Simulation summary

Q: What does MACE-MPA-0+D3(BJ) (machine-learned potential) give for a neutral C vacancy (site 2 of 3) in Sn2Si4C5Ge [P2] (48-atom cell, from the pure elements)?
A: The defect formation energy is 1.06 eV.

Task: estimate the r²SCAN+rVV10 result for Pb_{Zn} in gahnite (ZnAl2O4) (1-in-4 replacement) (remark: doubtful: it includes the strain energy of another functional's geometry).
Answer: substitutional energy 4.10 eV

Task: estimate the BEEF-vdW result for neutral Fe_{Ti} in Al3 Fe1 Si2 Ti3 [P31m] (27-site supercell, all Δμ = 0 relative to the elemental phases) (remark: doubtful: it includes the strain energy of another functional's geometry).
Answer: defect formation energy 1.51 eV

Task: estimate the r2SCAN meta-GGA result for neutral Hf_{Re} (next to 6 Hf and 6 Re) in Hf9 O3 Re4 [P63/mmc] (cell size N_atoms = 32).
Answer: average outward movement of the atoms coordinating the defect site 0.033 Å and maximum displacement of a host atom from its unrelaxed position 0.037 Å

Q: What does r2SCAN meta-GGA give for Al1 C1 Ga6 N6 [C2] (middle pair)?
A: The cell parameter a is 4.474 Å, the b-axis lattice constant is 32.01 Å, the c-axis length is 4.468 Å and the d_min(C–C) is 4.678 Å.

Task: estimate the HSE06 hybrid DFT result for a (010) slab of Al3 Sr2 Zn1 [Cm] (film thickness 4.7 Å).
Answer: DOS within ~0.2 eV of E_F 0.814 states/eV per atom

Q: What does vdW-DF2 give for neutral V_{Sr} in Ag1 Au2 Sr1 Zn2 [P-3m1] (cell size N_atoms = 36) (remark: doubtful)?
A: The DOS within ~0.4 eV of E_F is 0.369 states/eV per atom.

Task: estimate the r2SCAN meta-GGA result for a (11-20) slab of Au1 Cs1 F6 [R-3] (film thickness 8.0 Å).
Answer: surface energy 0.10 J m⁻²

Task: estimate the r²SCAN+SOC result for the (001) surface of LaPdSn [Pnma] (15.8 Å film).
Answer: DOS within ~0.2 eV of E_F 0.583 states/eV per atom

Q: What does HSE06 hybrid DFT give for neutral V_{Zn} in Al1 Co1 Rh1 Zn1 [F-43m] (32-site supercell, all Δμ = 0 relative to the elemental phases) (remark: doubtful: it includes the strain energy of another functional's geometry)?
A: The defect formation energy is 2.90 eV.

Q: What does PET-OMat-S (machine-learned potential) give for ordered Hf0.5Ti1.5VSi2Ge [Pmm2]?
A: The volume is 15.1 Å^3/atom.

Task: estimate the HSE06 hybrid DFT result for a 2D sheet of Cr1 O6 Pd2.
Answer: CBM depth below vacuum 7.35 eV

Q: What does r²SCAN+SOC give for neutral V_{S} (site 1 of 3) in ordered LiSn0.5Ge0.5S2 [Cm] (32-site supercell, all Δμ = 0 relative to the elemental phases) (remark: doubtful: it includes the strain energy of another functional's geometry)?
A: The defect formation energy is 2.09 eV.

Task: estimate the SevenNet-0 (machine-learned potential) result for Co3 Ni2 Si10 [I4/mmm].
Answer: ΔE_f -0.45 eV atom⁻¹

Task: estimate the r2SCAN meta-GGA result for Ge6 Mo5 Si6 W1 [Amm2].
Answer: mean interatomic distance between molybdenum and its 10 nearest neighbouring atoms 2.660 Å

Task: estimate the PBEsol+DMFT result for Mg3 O4 V1 [Pm-3m].
Answer: maximum long-time d-shell magnetic moment in the paramagnetic phase 2.914 μB and largest equal-time local magnetic moment of any d shell 2.990 μB